Simulation summary

## thermal atomic layer deposition of TiSi2 on the Si-terminated (021) surface of C49-phase TiSi2 (lattice parameters a < c < b) using TiCl4 followed by Si3H8, doses: 10 Pa for 2 s then 100 Pa for 10 s, with 5 s purges
a mean-field microkinetic model on r2SCAN+rVV10//rev-vdW-DF2 (worse than guessing on published processes) results
remark: this model missed its lab check; some by-products' volatility is assumed; no growth of TiSi2; that may be false, as this functional puts deposition too far uphill
net Si growth per cycle (100 °C): 0.00 atoms/nm²
net Ti growth per cycle (100 °C): 0.00 atoms/nm²
net Si growth per cycle (200 °C): 0.00 atoms/nm²
net Ti growth per cycle (200 °C): 0.00 atoms/nm²
net Si growth per cycle (300 °C): 0.049 atoms/nm²
net Ti growth per cycle (300 °C): 0.024 atoms/nm²

## thermal ALD process for TaSi2 with TaBr5 as the first precursor and SiH3CH3 as the second reactant on Si-terminated TaSi2(10-12), doses: 10 Pa for 2 s then 100 Pa for 10 s, with 5 s purges
a mean-field microkinetic model on RPBE//rev-vdW-DF2 (worse than guessing on published processes) results
remark: this model missed its lab check; some by-products' volatility is assumed; saturation is unsure, as dense layers rebuild the surface; no growth of TaSi2, with solid TaC favoured; that may be false, as this functional puts deposition too far uphill; not yet steady
net Si growth per cycle (200 °C): 0.0055 atoms/nm²
net Ta growth per cycle (200 °C): 0.00 atoms/nm²